Calculations on the Sn$_2$NiAuBa(100) surface (No. 129) (4.7 Å film) with HISS+SOC yield a WF of 2.96 eV.
With hybrid DFT (HSE06), we obtain for the IrCuS$_2$(100) surface (No. 10) (17.7 Å film) a surface energy σ of 0.79 J m-2.
With DFT (LDA), we obtain for WCo$_2$Ge$_2$ (No. 69) an average volume per atom of 13.0 Å³ per atom.
With r²SCAN+D3(BJ)-ATM, we obtain for the Ir$_2$V(001) surface (No. 141) (11.5 Å film) a WF of 5.11 eV.
Calculations on Cd on a lattice site (Cd$_\text{Ti}$) in alpha-titanium (No. 194) (1 in 36) with hybrid DFT (HSE06) yield a D(E) averaged from about 0.4 eV below to about 0.4 eV above E$_F$ of 0.692 states/eV per atom.
Calculations on a neutral O vacancy (V$_\text{O}$) (1-fold site) in C$_2$BiO$_3$ (No. 12) (36-atom cell, from the pure elements) with r²SCAN+rVV10 (remark: doubtful: it includes the strain energy of another functional's geometry) yield a formation enthalpy of 4.04 eV.
Calculations on the PdScY(10$\bar{1}$0) surface (No. 189) (18.3 Å film) with LDA (VWN) yield a D(E) averaged from about 0.2 eV below to about 0.2 eV above E$_F$ of 1.274 states/eV per atom.
With hybrid DFT (HSE06), we obtain for CuCsO (No. 139) a mass density of 4.701 g/cm³, a mean nearest-neighbour (NN) spacing of 2.232 angstrom, a lattice parameter a of 9.836 angstrom, a unit cell dimension c of 6.206 angstrom and an average distance d$_{avg}$ from Cu to the 2 nearest atoms of 1.827 angstrom.
With DFT-PBEsol, we obtain for Mg4NiAu2 (R-3m) (remark: without LO-TO splitting) an ω$_{max}$(Γ) of 286 cm^-1.
With hybrid DFT (HSE06), we obtain for a neutral Ir vacancy (V$_\text{Ir}$) (4-fold site) in AgIr$_3$Sr$_2$Ge$_4$ (No. 21) (30-atom cell) a D(E) averaged from about 0.4 eV below to about 0.4 eV above E$_F$ of 0.471 states/eV per atom.
With DFT-PBEsol, we obtain for In$_4$Ti$_5$ (No. 139) an average volume per atom of 18.5 Å³ per atom.
With rMS-RPBEl, we obtain for post-perovskite calcium ruthenium trioxide (remark: doubtful: it includes the strain energy of another functional's geometry) an E$_{form}$ of -1.61 eV per atom.